We ran r2SCAN+rVV10 on vanadium at the Hf position (next to 4 S, 1 Se and 1 Te) in Hf5S6Se2Te2 (space group Cm, #8) (1 in every 10 substituted) (remark: doubtful: the moment doesn't fit the electron count, so bands are partly filled on this k-mesh) and found that its total magnetization of the cell is 2 Bohr magnetons and its largest single-site spin moment (m_max) is 1.782 Bohr magnetons.